Calculated properties

Crystal & Space group & Case & Method & Remark & Result \\
\hline
Ni5Sn & R32 & Co substituting for Ni (next to 9 Ni and 3 Sn), 1 in 20 & PET-OMat-S (machine-learned potential) & - & substitution energy 0.38 eV \\
TaCo3 & I4/mmm & - & BEEF-vdW & - & magnetic moment 0.60 μB per atom \\
CaNiRuGe2(100) slab & I-4m2 & 8.0 Å slab & r²SCAN & - & density of states within about 0.2 eV of the Fermi level 0.471 states/eV per atom \\
GaAlS3 & Cmc21 & - & PET-OMat-S+D3(BJ) (machine-learned potential) & - & shear modulus (Hill average) 24.87 GPa; Young's modulus (Hill average) 62.29 GPa; Poisson's ratio (Hill average) 0.252 \\
Sn2PtS5Se & Cm & - & r²SCAN+D3(BJ) & - & electron effective mass 0.77 electron masses \\
BaBi3(111) slab & Pm-3m & 8.8 Å slab & r²SCAN & - & mean distance to the nearest neighbour 3.407 Å; distance between the film's outermost nuclei 5.832 Å; shortest distance between two atoms 3.280 Å \\
RbCuF3 & P4/mbm & neutral Rb self-interstitial, vs. pure elements, 30 atoms/cell & r²SCAN+D4+SOC & doubtful: it includes the strain energy of another functional's geometry & formation energy 1.36 eV \\
Zr2TaSe4STe & Cm & - & r²SCAN+D3(BJ) & - & density 6.209 g/cm³; mean distance to the nearest neighbour 2.618 Å; lattice constant a 19.17 Å; lattice constant b 3.674 Å; lattice constant c 6.372 Å; β of the conventional cell 90.41 ° \\
GaAl6NP6 & Cm & - & TM & - & theoretical widest gap near the Fermi level 1.015 eV; theoretical gap between filled and empty levels 1.015 eV \\
Ru2Rh2Co5 & Imm2 & - & GGA-PBEsol & - & formation energy 0.11 eV per atom \\
TiV5 & Cmmm & (100) surface, 8.6 Å film & r²SCAN & - & work function 4.82 eV \\
Ti3VPdSi3 & Pm & - & GGA-PBEsol & - & density of states within about 0.4 eV of the Fermi level 0.882 states/eV per atom \\
Rh3Co7 & P-6m2 & Zn substituting for Co (site 3 of 4), 14.3% Zn & LDA & - & density of states within about 0.4 eV of the Fermi level 1.242 states/eV per atom; spin polarisation near the Fermi level -9.35 %; net spin moment of the cell 10.25 μB; largest spin moment on one atom 1.592 μB \\
CoPt4 & I4/m & - & MEAM (force field) & - & lowest optical phonon at the zone centre (negative if imaginary) 110.6 cm⁻¹ \\
Tl3ClBr2 & C2/m & I substituting for Cl, 1 in 5 & PET-OMAD-S (machine-learned potential) & - & substitution energy 0.52 eV \\
Nb3CoRh2 & C2/m & - & r²SCAN & - & theoretical band gap 0.00 eV \\